Calculated properties

- TiWNi4 (C2/m): PBEsol lattice constant a 8.453 Å, lattice constant b 2.700 Å, lattice constant c 6.865 Å, density 10.81 g/cm³, mean distance to the nearest neighbour 2.522 Å, β of the conventional cell 113.9 °
- Na3AgO (R-3m), Cd substituting for Ag, 1 in 7: PBEsol lattice constant a 6.512 Å, lattice constant c 7.995 Å, mean distance from the doped site to its 12 nearest neighbours 3.346 Å, change in volume per atom 0.722 %
- hafnium carbide (HfC) (P63mc, no. 186): PBE lattice constant a 3.679 Å, lattice constant c 10.80 Å
- MAX-phase Ti2GaC, B atom occupying a C lattice site (B_C), 12.5% B: PBEsol lattice constant a 3.055 Å, lattice constant c 13.33 Å, mean distance from the doped site to its 6 nearest neighbours 2.142 Å, change in volume per atom 0.878 %
- palladium cadmium arsenide (Pd5CdAs) (P4/mmm, no. 123), Zn atom occupying a Pd lattice site (Zn_Pd) (12-fold site), 20% Zn: r2SCAN lattice constant a 4.056 Å, lattice constant c 6.877 Å, mean distance from the doped site to its 12 nearest neighbours 2.826 Å, change in volume per atom -0.290 %
- ordered Hf0.75Ti0.25C (Cmmm, no. 65), Zr atom occupying a Ti lattice site (Zr_Ti), 1 in 4: PBEsol lattice constant a 6.449 Å, lattice constant b 9.123 Å, lattice constant c 3.228 Å, mean distance from the doped site to its 6 nearest neighbours 2.298 Å, change in volume per atom 1.474 %
- PbCdSeTe (R3m, no. 160), under +3% of biaxial strain in the (0001) plane (on the ordered crystal's own axes): PBEsol lattice constant a 4.401 Å, lattice constant c 20.20 Å
- ferrite (Fe), Ti substitutional (Ti_Fe), 1 in 32: PBE (remark: doubtful) lattice constant a 2.841 Å, mean distance from the doped site to its 8 nearest neighbours 2.496 Å, change in volume per atom 1.226 %